Compound & Space group & Case & Theory & Remark & Elongation along the sheet normal [Å] \\
\hline
aluminum & Fm$\bar{3}$m & (111) cleavage through a layer of substitutional Sb on Al sites, Γ_Sb = 3.63 nm⁻² (1 per 4 primitive 2D cells), cell charge q = 0, cleavage between atomic planes spaced by 2.30 Å, pre-cleavage state with Sb in the host & DFT-r2SCAN & estimated from the stress that remains & 0.33 \\